{"compound": "Mg2RhAu3Zn10", "space_group": "Cm", "method": "DFT (PBEsol)", "calculated band gap [eV]": 0.00}
{"compound": "Pt₂PdNi₄", "space_group": "C2/m", "system": "ferromagnetic", "method": "BEEF-vdW", "density of states within about 0.4 eV of the Fermi energy [states/eV per atom]": 1.409, "spin polarization P close to the Fermi level [%]": -53.98, "largest local magnetic moment (spin contribution) [μ_B]": 0.736}